{"formula": "magnesium beryllium chloride (MgBeCl4)", "sg": "Cmcm, orthorhombic", "xc": "r2SCAN+rVV10", "volume [Å³ per atom]": 20.4}
{"formula": "Y-Ir-Al compound YIrAl2", "sg": "Cmcm, orthorhombic", "case": "compare: mixture", "xc": "RPBE against the same mixture relaxed again", "energy in RPBE above the mixture of its competing phases [meV per atom]": 28}